compound, symmetry, system, method, result
Mo6AlGe, "Pm-3, cubic", -, DFT-r2SCAN, superconducting temperature at other mu star (0.10) 2.6 K; superconducting temperature at other mu star (0.16) 0.67 K
Ag4CdSi2S7, "Cc, monoclinic", conduction electrons, HSE06 + SOC, Seebeck coefficient at 600 K (doping 1e+18 per cm³) -403 μV/K; Seebeck coefficient at 600 K (doping 1e+19 per cm³) -213 μV/K; Seebeck coefficient at 600 K (doping 1e+20 per cm³) -71 μV/K
BaMo2O4(PO4)2, "P21/c, monoclinic", -, DFT-r2SCAN, static permittivity 11.3
MgBeS2, "Cm, monoclinic", conduction electrons, HSE06 + SOC, Seebeck coefficient at 600 K (doping 1e+18 per cm³) -586 μV/K; Seebeck coefficient at 600 K (doping 1e+19 per cm³) -389 μV/K; Seebeck coefficient at 600 K (doping 1e+20 per cm³) -199 μV/K; Seebeck coefficient at 600 K (doping 1e+21 per cm³) -58 μV/K